Simulation summary

formula & space group & case & functional & remark & result \\
\hline
RbScGaF$_{7}$ & Immm & - & HSE06 & - & median energy of optical excitations 15.96 eV \\
SrCrO4 & Pnma & on the lattice of BaCrO4 & r²SCANh & - & median energy of optical excitations 7.177 eV \\
CsYbF3 & Pm-3m & - & r²SCAN & 4f levels left out & median energy of optical excitations 14.67 eV \\
orthorhombic calcium zirconium oxide & Pnma & uniaxial [010] strain of +1.6%, laterally clamped & r²SCAN & - & median energy of optical excitations 8.623 eV; elastic strain energy 2.688 meV/atom; uniaxial stress (+ tensile, − compressive) 4.468 GPa \\
LaIn2BiSe4 & P2/m & +2.4% biaxial strain in the (010) plane & r²SCAN & - & median energy of optical excitations 3.124 eV; elastic strain energy 7.155 meV/atom; avg. in-plane stress (+ = tension) 1.550 GPa \\
AlB$_{4}$N$_{5}$ & Imm2 & - & r²SCAN & - & median energy of optical excitations 12.04 eV \\
AgH2OCl & Pmma & - & r²SCAN+D4 & - & median energy of optical excitations 9.293 eV \\
barium silicofluoride & R-3 & lattice parameters set to SrSiF$_{6}$ values & PBEsol & - & median energy of optical excitations 16.84 eV \\